DFT results

According to r²SCAN+rVV10, the clean p(2×2)-reconstructed Ge(100) surface with asymmetric (buckled) dimers after uptake of 1.6 HCl/nm² (lateral cell area of 1.28 nm²) (remark: from a provisional projection) has an average H–Ge ICOHP of added H bonded to 1 Ge of -6.08 eV and a mean ICOBI per H–Ge bond, added H with 1 Ge neighbours of 0.93.